Calculated properties

Ti (P63/mmc), free-standing wire, 0.44 nm across and running along [0001],, 4 atoms per period by RPBE on rescaled r2SCAN geometries (remark: a lower magnetic state may have been missed; another spin state competes) → DOS at EF 0.843 states/(eV atom)
Ta2AlC (P63/mmc), B migration by the interstitial mechanism, at rest B takes a site of C and pushes that atom out, at the highest saddle for diffusion within the (001) plane, B next to 3 Al and 2 Ta by r²SCAN → Bader charge on B -2.06 e, B Bader volume 16.6 Å3
ZnTe (F-43m), C_{Zn}, neutral charge state by r²SCAN → diagonal element of the isotropic on-site force-constant matrix of C 6.0 eV/Å²
InAlP2 (P-4m2) with Sn on 6.25% of the Al sites (6.8×10²⁰ cm⁻³), ordered alloy, periodic array of neutral dopants, at the undoped r2SCAN lattice, no spin-orbit coupling by TASK on r2SCAN geometries (remark: not checked against measurements; one dopant per cell can't show mixed charge states) → number of free carriers per dopant atom in the host bands 0.00
clean GaAs(110) surface under −3.0% in-plane strain, reaction PH3(g) → PH2* + H* (dissociative adsorption; PH2 goes to the Ga atom and H to the As atom) at two bonded surface atoms (bare Ga and bare As), surface cell area 1.27 nm² by ωB97M-V//r2SCAN+rVV10 (remark: r2SCAN+rVV10 missed its lab check on barriers) → activation barrier relative to the adsorbed state 1.79 eV, apparent barrier referenced to separated reactants 1.03 eV, activation energy for the back reaction 1.47 eV
formation of CHCHCHCHCH(ad) from an adsorbed Cp ligand on (100)-oriented rhodium by harmonic transition-state theory on rev-vdW-DF2 (remark: this method missed its lab check on barriers) → decadic logarithm of the forward rate coefficient in s⁻¹ at 200 °C 2.1, decadic logarithm of the forward rate coefficient in s⁻¹ at 300 °C 3.9, decadic logarithm of the forward rate coefficient in s⁻¹ at 400 °C 5.2, log10 of the reverse rate coefficient in s⁻¹ at 300 °C 8.3
antipolar orthorhombic Pbca Hf0.25Zr0.75O2 with a lanthanum cation fraction of 6.25% and a compensating oxygen-vacancy concentration of 1.56% of O sites, fully relaxed, single Zr23Hf7La2O63 SQS by HSE06 on r2SCAN+rVV10 geometries (remark: not checked against measurements) → energy above the polar orthorhombic phase (Pca2_1) -2.4 meV per formula unit
amorphous In-Ga mixed oxide with a molar In-to-Ga ratio of 2:1, In atom (bonded to 5 O; 3.25 Å from the defect) at an O vacancy holding one H (charge -1; as H on metal; the missing O was bonded to 1 In and 2 Ga; nearest metals In at 1.7 Å, Ga at 1.9 Å, Ga at 2.4 Å, In at 3.2 Å and Ga at 3.4 Å) by r²SCAN (remark: such values missed their lab check, which had only other elements; a learned potential made the glass; it may ionize in a larger cell; metals trap two of the electrons, and in HSE06 such forms are almost never as stable as charge +1) → QCC C_Q for In-115 -175 MHz, electric field gradient asymmetry parameter 0.24
bixbyite In2O3, C_{O}–H_{i} pair, spin magnetic moments of 1 and 0 μB in charge states 0 and -1, respectively by HSE (remark: one charge is never the lowest (negative U); the carrier changes its orbital on the way; the host also self-traps holes; from an extrapolated curve; such barriers missed their lab check, and real ones can be far lower) → classical barrier to hole trapping by the defect in charge state -1, from configuration-coordinate curves 0.96 eV
Al2Cu (I4/mcm), freestanding (101) thin film (t = 1.12 nm), 18 atomic layers thick, terminated on each side by Al 0.34 Å above the next Cu plane before relaxation, ordered top-side Cl adsorption at 4.3×10¹⁴ atoms/cm² by r²SCAN → Cl height above the topmost atom of the film 1.85 angstrom, d_min(Cl_ads–Al) 2.18 angstrom, d_min(Cl_ads–Cu) 2.50 angstrom
BN (F-43m), Au on B's site by HSE (remark: spin-orbit coupling matters here, and is left out; less sure for a partly filled d or f shell; the host's gap may be too narrow) → (+/0) thermodynamic transition level above the valence band edge 1.61 eV, (+/0) thermodynamic transition level below the conduction band edge 4.18 eV, (0/-) thermodynamic transition level above the valence band edge 2.67 eV, (0/-) thermodynamic transition level below the conduction band edge 3.12 eV
amorphous In-Ga-Zn oxide (In:Ga:Zn = 1:3:2), In atom (with a share of the trapped electrons; neighbours O at 2.12, 2.14, 2.21 and 2.33 Å; nearest metal In at 2.91 Å; 1.77 Å from the defect) at an O vacancy (charge 0; the missing O was bonded to 2 In and 1 Ga; nearest metals In at 1.3 Å, In at 1.8 Å, Ga at 2.9 Å, Zn at 3.3 Å and Zn at 3.5 Å) by r²SCAN (remark: a learned potential made the glass) → Δns in the atomic sphere relative to the same atom without the defect 0.08
non-polar orthorhombic (Pbcn) HfO2 with La on 12.5% of the cation sites and compensating vacancies on 3.12% of the O sites, with the dopants filling adjacent cation planes in turn, normal to the polar phase's c axis, variable-cell relaxation to zero stress, Hf28La4O62 supercell by r2SCAN+rVV10 (remark: not checked against measurements) → calculated band gap Eg (counting any defect levels) 3.95 eV
CH on the Si-terminated RhSi(011) surface (MnP type, axes b < a < c) with a precoverage of 12.6 Si per nm², 1.58 nm² surface supercell by r2SCAN+rVV10//rev-vdW-DF2 (remark: the same calculation in rev-vdW-DF2 missed its lab check on clean surfaces; the search may have missed a lower arrangement of the layer) → formation energy referenced to gas-phase CH4 and H2 0.02 eV, shift in adsorption energy vs. the clean surface (positive if weaker) -2.04 eV
amorphous InGaZnO4, Ga atom (bonded to 4 O; 3.45 Å from the defect) at an O vacancy holding one H (charge -1; as H on metal; the missing O was bonded to 2 Ga and 1 Zn; nearest metals Ga at 1.5 Å, Ga at 1.5 Å, Zn at 2.0 Å, Zn at 3.8 Å and In at 3.8 Å) by r²SCAN (remark: such values missed their lab check; a learned potential made the glass; metals trap two of the electrons, and in HSE06 such forms are almost never as stable as charge +1) → ⁷¹Ga quadrupole coupling constant (C_Q) 10.4 MHz, electric field gradient asymmetry parameter 0.50
intermediate species in the vapor-phase ligand exchange of MoH(O)2Br with BH3 producing MoH2(O)2 and BH2Br, 2S+1 = 1, both reactant-side and product-side bonds present by PW6B95-D3(BJ)//ωB97X-D3(BJ) (remark: not checked against measurements) → H(298 K) − ΣH(free reactants, 298 K) -87.6 kJ mol⁻¹
IrSi (Pnma), interstitial Ni (Ni_{i}) diffusion, lattice parameters b < a < c by PBEsol on r2SCAN geometries (remark: not checked against measurements) → activation energy for migration in the [010] direction 1.84 eV, migration barrier in all three dimensions 2.56 eV, highest saddle-point energy along the Ni diffusion path relative to bulk Ni 2.54 eV
α-Al2O3 (R-3c), Y on Al's site next to a vacancy of O, charge -1, spin 1/2, about C1 symmetry, nucleus: Al with 5 O at 1.82 to 2.05 Å, 2.7 Å from the atom with the most spin by PBEsol on HSE06 geometries → ²⁷Al quadrupolar coupling constant -9.92 MHz, spin density integrated over the atom's Voronoi cell 0.203 electrons
amorphous In-Ga mixed oxide with a molar In-to-Ga ratio of 1:2, O atom (bonded to 1 In and 2 Ga; 2.61 Å from the defect) at an O vacancy holding two H (charge 0; as two H on metals; the missing O was bonded to 3 Ga; nearest metals Ga at 1.9 Å, Ga at 2.3 Å, Ga at 2.7 Å, Ga at 3.0 Å and Ga at 3.3 Å) by LAK on r2SCAN geometries (remark: such values missed their lab check; a learned potential made the glass; includes a lasting rearrangement of the glass) → NQCC C_Q for ¹⁷O 4.72 MHz
4H-SiC (P63mc), B_{Si}–Cl_{C} pair, 4H polytype, charge -1, spin 1/2, on the hexagonal site of C and the quasi-cubic site of Si, about C1 symmetry, nucleus: Si with 4 C at 1.88 to 1.90 Å, 2.67 Å from the atom with the most spin by PBEsol on HSE06 geometries (remark: the isotropic part lacks core polarization) → Fermi-contact hyperfine coupling a for silicon-29 -11.9 MHz, anisotropic HF interaction constant b for ²⁹Si (defined by A∥ = a + 2b) -1.75 MHz
cation-codoped polar orthorhombic HfO2 containing Ba (3.12% of cation sites) and Ta (6.25% of cation sites), cell relaxed to zero stress, single Hf29Ta2BaO64 SQS, all units switched together through Pbcm, oxygen penetrating the cation planes by r²SCAN (remark: not checked against measurements) → ferroelectric switching barrier 158.7 meV per formula unit, energy difference between the reversed and initial states at fixed dopant positions -0.7 meV per formula unit, spontaneous polarization Ps (half the switched charge along c) 69.1 μC cm⁻²
aqueous cleavage of the Si-H bond of Si(OH)3-H by OH⁻ with N(CH3)4⁺, 3 extra explicit H2O, [preassociated etchant] = 1 M, associative mechanism by LC-ωPBE-D3(BJ)/SMD//B3LYP-D4 (remark: this method missed its lab check) → reactant-complex free energy at 25 °C, referenced to the free reactants -14.4 kJ mol⁻¹, first transition-state free energy referenced to the reactants at infinite separation (silicon–oxygen bond formation, 25 °C) 35.2 kJ mol⁻¹, free energy ΔG of the reaction intermediate referenced to infinitely separated reactants (adduct, 25 °C) 10.5 kJ mol⁻¹, free energy of the Si–H cleavage/H-transfer transition state TS2 at 25 °C relative to the reactants at infinite separation 41.1 kJ mol⁻¹, G_rel of the product complex (25 °C, reference: infinitely separated reactants) -94.0 kJ mol⁻¹
alpha-GaN, Ca_{Ga}–Mn_{Ga} pair, charge -1, spin 2, about Cs symmetry, nucleus: N with 1 Mn at 1.87 Å, 2 Ga at 1.91 Å and 1 Ca at 2.26 Å, 1.87 Å from the atom with the most spin by HSE → ¹⁴N A-tensor eigenvalue of smallest magnitude -0.24 MHz, ¹⁴N principal hyperfine coupling constant (middle by magnitude) 1.55 MHz, A(¹⁴N) principal value (largest in magnitude) -5.55 MHz, core spin-polarisation contribution to the ¹⁴N Fermi contact term 0.99 MHz
bare m-WO3(001) surface, ordered monolayer of C6H6O (R-OH → RO* + H*, R = phenyl, H* on a surface anion) by rev-vdW-DF2 (remark: this kind of calculation missed its lab check; at one density or more, protons moved, so the layer isn't quite the equation's product) → surface density that minimises the energy per molecule, of the two values 1.84 and 3.69 3.69 molecules/nm²